Within r2SCAN, Mn6Ge2N in P-4m2 is found to have a 3d-projected local density of states at the Fermi level per eV per manganese atom of 0.61, a 4s-projected local density of states at the Fermi level per eV per germanium atom of 0.021, a 4p-projected local density of states at the Fermi level per eV per germanium atom of 0.23 and a 2p-projected local density of states at the Fermi level per eV per nitrogen atom of 0.045.
Zr2PtN in Cmcm was studied in r2SCAN, where its calculated band-gap energy (incl. SOC) equals 0.00 eV.
Within r²SCAN+U shifted to the HSE06 gap, Ba3MnO5 in I4/mcm is found to have a refractive index n (λ → ∞) of 2.00, a high-frequency dielectric constant of 3.99, a 589 nm refractive index of 2.07, a long-wavelength refractive-index anisotropy of 0.059, a birefringence at 589 nm of 0.064 and an Abbe value of 14.
Li2CrTiSe4 in P2/m was studied in r2SCAN, where its mean atomic volume equals 18.9 Å³/atom.
Within r2SCAN, Sr3Pt4As4 in Immm is found to have a mean atomic volume of 22.4 Å³/atom.
Within r2SCAN, HfCuGe2 in P4/nmm is found to have a ħω_p (intraband, unscreened) of 4.88 eV, a minimum unscreened ħω_p over polarizations of 3.79 eV, an energy of the lowest plasmon mode of 18.38 eV, a solar absorptance at zero transmittance of 41 %, a luminous transmittance T_lum for a 10 nm thin film of 20 % and a width of the photon-energy range with hyperbolic dispersion of 0.00 eV.
Hf3NbPd2 in P4/mmm was studied in r2SCAN, where its avg. Bader charge (Hf) equals 1.20 e, its avg. Bader charge (Nb) equals -0.57 e and its avg. Bader charge (Pd) equals -1.52 e.
Ba2Ag5Ge3 in P-4m2 was studied in r2SCAN, where its worst-axis ρ_0λ equals 91.8 ×10⁻¹⁶ Ω m².